DFT results

crystal, system, theory, remark, ionization potential [eV]
W2MoS5Se, two-dimensional structure, DFT-r2SCAN, doubtful, 6.01
YScInN3, "(010) surface slab, about 7 Å thick (on the ordered crystal's own axes), with Al for the outermost Y", WC, -, 4.65